hexagonal indium nitride, biaxially strained by +4.5% in the (0001) plane by revPBE+D3(BJ) → ΔE vs. the undeformed cell 42.14 meV per atom, mean biaxial stress (tension positive) 9.044 GPa
B3As2Sb (P3m1, trigonal) by SevenNet-l3i5 (machine-learned potential) → V/N 15.2 A^3/atom